Compound; Case; Theory; Remark; Quadrupole coupling C_Q of ¹⁷O [MHz]; Field-gradient asymmetry η
low-density amorphous InGaZnO4 (4.75 g/cm³); "O atom (bonded to 2 In and 1 Ga; 3.64 Å from the defect) at an O vacancy holding one H (charge +1; as H on metal; the missing O was bonded to 3 In; nearest metals In at 2.2 Å, In at 2.2 Å, In at 3.0 Å, Zn at 3.2 Å and In at 3.7 Å)"; DFT-r2SCAN; "such values missed their lab check; a learned potential made the glass; the sign means little, as η is near 1"; 3.89; 0.93